Computed values

- Ni4CuAgAl6 (C2/m), on the lattice of Ti4CuAgAl6: DFT-PBEsol min. optical phonon freq. at Γ (imag. as negative) -68.11 cm⁻¹
- wurtzite BeTe (P63mc), at 4 GPa: DFT-HSE06 min. optical phonon freq. at Γ (imag. as negative) 68.56 cm⁻¹
- KInCl2 (R-3m): DFT-PBEsol min. optical phonon freq. at Γ (imag. as negative) -62.55 cm⁻¹
- BiSbTe2I2 (Pm): MACE-MPA-0+D3(BJ) (machine-learned potential) min. optical phonon freq. at Γ (imag. as negative) 46.26 cm⁻¹
- Sc4Ru (I4/m): DFT-PBEsol min. optical phonon freq. at Γ (imag. as negative) 114.1 cm⁻¹
- InGa5As3Sb3 (P3m1), +0.8% biaxial strain in the (0001) plane: DFT-r2SCAN min. optical phonon freq. at Γ (imag. as negative) 32.10 cm⁻¹
- Ga4N3P (P3m1): DFT-PBEsol min. optical phonon freq. at Γ (imag. as negative) 69.32 cm⁻¹
- GaW2C (R3m), (0001) in-plane biaxial strain of +2.4%, no out-of-plane cell relaxation: DFT-HSE06 min. optical phonon freq. at Γ (imag. as negative) 98.80 cm⁻¹
- ZnGeN2 (zinc germanium nitride) (R3m): rev-vdW-DF2 min. optical phonon freq. at Γ (imag. as negative) 121.0 cm⁻¹
- AlInBP3 (Pmn21): PET-OMAD-S (machine-learned potential) min. optical phonon freq. at Γ (imag. as negative) 61.30 cm⁻¹, average lattice thermal conductivity at 300 K 18.79 W/m-K, isotopically pure lattice thermal conductivity κ_pure at 300 K, averaged over x, y and z 18.91 W/m-K
- Mo3TiSi2C6 (P3m1), +0.75% uniaxial strain parallel to [0001]: MACE-MPA-0 (machine-learned potential) min. optical phonon freq. at Γ (imag. as negative) -122.2 cm⁻¹
- Au2La4O (I4/mmm): MACE-MPA-0 (machine-learned potential) min. optical phonon freq. at Γ (imag. as negative) 38.42 cm⁻¹
- SrCaNI (R-3m): DFT-r2SCAN min. optical phonon freq. at Γ (imag. as negative) 49.27 cm⁻¹
- ordered Cd0.75Zn0.25S0.75Te0.25 (Pm), (010) in-plane biaxial strain of +0.5%: DFT-PBEsol min. optical phonon freq. at Γ (imag. as negative) 41.58 cm⁻¹
- InAgSTe (I212121): DFT-r2SCAN min. optical phonon freq. at Γ (imag. as negative) 17.11 cm⁻¹
- In2Hf2N (R-3m): DFT-r2SCAN min. optical phonon freq. at Γ (imag. as negative) 57.56 cm⁻¹
- Zn2SnMgO4 (Pmm2): r2SCAN+rVV10 min. optical phonon freq. at Γ (imag. as negative) 83.09 cm⁻¹
- CdAg2SiSe4 (I-42m), -0.5% uniaxial strain parallel to [001]: DFT-HSE06 min. optical phonon freq. at Γ (imag. as negative) 33.42 cm⁻¹
- rock-salt hafnium nitride, [001]–[110] shear strain: +1.8%: vdW-DF3-opt2 min. optical phonon freq. at Γ (imag. as negative) 493.9 cm⁻¹
- Mg2Cd3Se5 (I-4m2), +1% biaxial strain in the (001) plane: DFT-PBEsol min. optical phonon freq. at Γ (imag. as negative) 35.44 cm⁻¹
- Zn2La2AsSbO2 (P4mm), (001) in-plane biaxial strain of +0.8%: MACE-MPA-0 (machine-learned potential) min. optical phonon freq. at Γ (imag. as negative) 49.54 cm⁻¹
- ordered Mg0.2Zn0.8S0.2Se0.8 (I-4m2): PET-OMAD-S+D3(BJ) (machine-learned potential) min. optical phonon freq. at Γ (imag. as negative) 43.47 cm⁻¹
- Zn2HgSeTe2 (Imm2): Stillinger-Weber (force field) min. optical phonon freq. at Γ (imag. as negative) 54.90 cm⁻¹
- Ni2TaSi2 (I4/mmm): DFT-r2SCAN min. optical phonon freq. at Γ (imag. as negative) 134.8 cm⁻¹